Calculated properties

HSE06 predicts that Tc on Hf's site in baddeleyite-type HfO2 (net spin 0 μB at charge +3 and 1 μB at charge +2) (remark: such values missed their lab check) has a lattice relaxation energy in charge state +3, starting from the relaxed structure of charge state +2 of 0.82 eV, a HR factor, q = +3, starting at the q = +2 geometry of 20, an effective vibrational energy ħΩ of the charge +3 state along the +3/+2 configuration coordinate of 32 meV, a lattice relaxation energy in charge state +2, starting from the relaxed structure of charge state +3 of 0.92 eV, a HR factor, q = +2, starting at the q = +3 geometry of 23 and an effective vibrational energy ħΩ of the charge +2 state along the +3/+2 configuration coordinate of 32 meV.